First-principles data

[r2SCAN meta-GGA] Ti4Cu (I4/m): D(E) averaged from about 0.2 eV below to about 0.2 eV above EF = 1.446 states/eV per atom
[DFT-LDA] trigonal Mg2EuAs2 (P-3m1): D(E) averaged from about 0.2 eV below to about 0.2 eV above EF = 0.953 states/eV per atom, DOS spin polarization near EF = 97.79 %, largest local spin magnetic moment μ_spin = 6.740 μ_B
[SCAN] tetragonal ordered ZrIn0.5Al0.5 (P4/mmm): D(E) averaged from about 0.2 eV below to about 0.2 eV above EF = 0.608 states/eV per atom, Fermi velocity averaged over the Fermi surface = 4.383 10⁵ m/s
[HISS+SOC] orthorhombic TaNb3AsBi3 (Pmm2): D(E) averaged from about 0.2 eV below to about 0.2 eV above EF = 0.175 states/eV per atom
[optB88-vdW] hexagonal Hf4AsN2S (P-6m2), on the lattice of Hf4AuN2S: D(E) averaged from about 0.2 eV below to about 0.2 eV above EF = 0.396 states/eV per atom
[r2SCAN meta-GGA] NiAs-type SnCu: D(E) averaged from about 0.2 eV below to about 0.2 eV above EF = 0.298 states/eV per atom, Fermi velocity averaged over the Fermi surface = 11.73 10⁵ m/s, Drude plasma energy ħω_p averaged over directions = 8.306 eV, in-plane Drude plasma frequency = 8.609 eV, Drude plasma frequency for light polarized along c = 7.665 eV, direction-averaged ρλ = 9.077 10⁻¹⁶ Ω m²
[LDA (VWN)] SrMg2InSn (I4mm): D(E) averaged from about 0.2 eV below to about 0.2 eV above EF = 0.272 states/eV per atom
[LDA+SOC] ScCuIn (F-43m): D(E) averaged from about 0.2 eV below to about 0.2 eV above EF = 1.184 states/eV per atom, Fermi velocity averaged over the Fermi surface = 2.633 10⁵ m/s
[HSE06 hybrid DFT] orthorhombic Hf3TaC2N2 (Cmmm): D(E) averaged from about 0.2 eV below to about 0.2 eV above EF = 0.225 states/eV per atom
[r2SCAN+rVV10] rhombohedral Ta2V2C3 (R3m): D(E) averaged from about 0.2 eV below to about 0.2 eV above EF = 0.422 states/eV per atom
[r2SCAN meta-GGA] ScNb2B6 (P6/mmm): D(E) averaged from about 0.2 eV below to about 0.2 eV above EF = 0.205 states/eV per atom
[AM05] NbRu2Al (Fm-3m), +1.5% uniaxial strain along [111]: D(E) averaged from about 0.2 eV below to about 0.2 eV above EF = 0.080 states/eV per atom, total energy per atom referenced to zero strain = 2.993 meV atom⁻¹, uniaxial normal stress (compression negative) = 4.500 GPa
[r2SCAN meta-GGA] ZrNiCuAl (P-3m1): D(E) averaged from about 0.2 eV below to about 0.2 eV above EF = 0.478 states/eV per atom
[MS2] WC-type MoN (P-6m2), +1.5% shear strain between [1-100] and [11-20]: D(E) averaged from about 0.2 eV below to about 0.2 eV above EF = 0.546 states/eV per atom, Fermi velocity averaged over the Fermi surface = 6.367 10⁵ m/s
[r2SCAN+rVV10] NiAgTe (P4/nmm), on the lattice of NiCuTe: D(E) averaged from about 0.2 eV below to about 0.2 eV above EF = 0.392 states/eV per atom
[OFR2] orthorhombic Mo6B3C (Amm2), -1.5% biaxial strain in the (001) plane, other dimensions held: D(E) averaged from about 0.2 eV below to about 0.2 eV above EF = 0.491 states/eV per atom, total energy per atom referenced to zero strain = 12.24 meV atom⁻¹, mean in-plane stress (negative in compression) = -11.73 GPa